We ran the RPA on a second structure type (on r2SCAN's orbitals) on NaCaSb (space group Pnma, No. 62) and found that its RPA relative energy of the ZrBeSi-type structure is 11 meV per atom.
We ran the RPA on a second structure type (on r2SCAN's orbitals) on ScNiAs (space group F-43m, No. 216) (type: ZrBeSi) and found that its RPA relative energy of the ZrBeSi-type structure is 63 meV per atom and its unsigned energy difference vs. the ZrBeSi-type structure (RPA) is 63 meV per atom.
We ran the RPA on a second structure type (on r2SCAN's orbitals) on ZrAuTl (space group P4/nmm, No. 129) and found that its RPA relative energy of the ZrBeSi-type structure is -37 meV per atom.